Formula & Symmetry & Method & Bulk modulus [GPa] \\
\hline
ZnKAs & P4/nmm & r²SCAN+rVV10 & 34 \\
Fe4MnSiB2 & C2/m & DFT (r2SCAN) & 196 \\
Ti3MoGa2 & Cmmm & DFT (r2SCAN) & 149 \\
MAX-phase GaTa2C & - & r²SCAN+rVV10 & 216 \\